Calculated properties

## rhombohedral dibismuth triselenide, arsenic at an interstitial site
HSE results
remark: the guest may have taken a host atom's site
nearest-neighbour As–Se distance, charge state +1: 2.43 Å

## rock-salt PbSe (space group Fm-3m), interstitial As
r2SCAN+rVV10 results
nearest-neighbour As–Se distance, charge state +3: 2.54 Å
nearest-neighbour As–Se distance, charge state +1: 2.56 Å
nearest-neighbour As–Se distance, charge state -1: 2.32 Å